Computed values

Crystal & Symmetry & System & Functional & Remark & E$_{f}$ [eV] \\
\hline
CrPdAu2 & P4/mmm & neutral Pd-on-Cr antisite, 32-atom cell, from the pure elements & SevenNet-l3i5 (machine-learned potential) & - & -0.87 \\
InGa$_{6}$Sb$_{7}$ & P1 & neutral Ga vacancy (site 1 of 6), 28-atom host supercell, chemical potentials taken from the elemental phases & DFT-r2SCAN & doubtful & 2.36 \\